crystal; case; method; remark; length of the shortest bond between central W and ligand Cl [Å]; max. central atom-ligand distance d(W-Cl) [Å]; distance between W and O [Å]; smallest angle subtended at tungsten by two bonded chlorine atoms [°]; largest angle subtended at W by two Cl atoms [°]; minimum Cl-W-O angle [°]
gaseous WCl5(OSiMe3)⁺; doublet, cation of: pentachloro(trimethylsiloxo)tungsten; ωB97X-D3(BJ); the ion is at best metastable; 2.208; 2.478; 1.742; 63; 168; 94